DFT results

- lithium tetrachlorogallate (No. 14): r²SCAN density 2.45 g/cm³, energy above competing phases -43 meV/atom, cohesive energy 3.21 eV/atom